gas-phase dissociative electron attachment e⁻ + AlMe2Br → AlMeBr + CH3⁻
functional: B2GP-PLYP-D3(BJ)//ωB97X-D3(BJ)
remark: not checked against measurements
thermochemical threshold energy at 0 K: 3.48 eV

the gas-phase dissociative ionization e⁻ + ZnMe(hfac) → ZnMe + hfac⁺ (rearranged) + 2 e⁻, hfac: hexafluoroacetylacetonato
functional: ωB97M-V//ωB97X-D3(BJ)
remark: not checked against measurements
thermochemical threshold energy at 0 K: 14.44 eV

the gas-phase dissociative electron attachment e⁻ + PtCp(OH) → Pt(OH)⁻ + Cp
functional: PBE0-D3(BJ)//ωB97X-D3(BJ)
remark: not checked against measurements
thermochemical threshold energy at 0 K: 1.64 eV

electron-attachment-induced fragmentation of vapor-phase Si(O)H(OH) into SiO(OH)⁻ and neutral H
functional: CCSD(T)//ωB97X-D3(BJ)
remark: not checked against measurements
thermochemical threshold energy at 0 K: 1.16 eV

gas-phase ion-pair formation e⁻ + MgH(tBu) → MgH⁻ + tBu⁺ + e⁻
functional: ωB97M-V//ωB97X-D3(BJ)
remark: not checked against measurements
thermochemical threshold energy at 0 K: 7.86 eV

the gas-phase ion-pair formation e⁻ + BH(PH3) → BH⁻ + PH3⁺ + e⁻
functional: B2GP-PLYP-D3(BJ)//ωB97X-D3(BJ)
remark: not checked against measurements
thermochemical threshold energy at 0 K: 10.46 eV

gas-phase ion-pair dissociation e⁻ + GeCl$_4$(NH$_3$) → GeCl$_3$(NH$_3$)⁺ + Cl⁻ + e⁻
functional: PBE0-D3(BJ)//ωB97X-D3(BJ)
remark: not checked against measurements
thermochemical threshold energy at 0 K: 6.30 eV

gas-phase dissociative ionization e⁻ + ZnMe → Zn⁺ + CH3 + 2 e⁻
functional: PBE0-D3(BJ)//ωB97X-D3(BJ)
remark: not checked against measurements
thermochemical threshold energy at 0 K: 10.00 eV

W(CO)(PH$_3$)⁻ + CO channel of dissociative attachment to W(CO)$_2$(PH$_3$) in the gas phase
functional: PBE0-D3(BJ)//ωB97X-D3(BJ)
remark: not checked against measurements
thermochemical threshold energy at 0 K: 1.76 eV

gas-phase dissociative ionization e⁻ + Ge(OH)(OiPr) → Ge(OH)⁺ + OiPr + 2 e⁻
functional: B2GP-PLYP-D3(BJ)//ωB97X-D3(BJ)
remark: not checked against measurements
thermochemical threshold energy at 0 K: 10.96 eV

the gas-phase dissociative ionization e⁻ + Mo(O)HCl → Mo(O)H + Cl⁺ + 2 e⁻
functional: r2SCAN-D4//ωB97X-D3(BJ)
remark: not checked against measurements
thermochemical threshold energy at 0 K: 17.74 eV

the gas-phase ion-pair formation e⁻ + SbCl3(NH3) → SbCl2(NH3)⁺ + Cl⁻ + e⁻
functional: r2SCAN-D4//ωB97X-D3(BJ)
remark: not checked against measurements
thermochemical threshold energy at 0 K: 6.43 eV

gas-phase ion-pair dissociation e⁻ + PF$_2$Cl → PF$_2$⁺ + Cl⁻ + e⁻
functional: ωB97M-V//ωB97X-D3(BJ)
remark: not checked against measurements
thermochemical threshold energy at 0 K: 8.89 eV

gas-phase dissociative ionization e⁻ + ZrCl2(OEt) → ZrCl(OEt)⁺ + Cl + 2 e⁻
functional: ωB97M-V//ωB97X-D3(BJ)
remark: not checked against measurements
thermochemical threshold energy at 0 K: 11.74 eV

gas-phase dissociative ionization e⁻ + B(OiPr)3 → B(OiPr)2⁺ + OiPr + 2 e⁻
functional: r2SCAN-D4//ωB97X-D3(BJ)
remark: not checked against measurements
thermochemical threshold energy at 0 K: 11.10 eV

process TeOCl$_2$(g) + e⁻ → TeOCl(g) + Cl⁺(g) + 2e⁻
functional: r2SCAN-D4//ωB97X-D3(BJ)
remark: not checked against measurements
thermochemical threshold energy at 0 K: 15.69 eV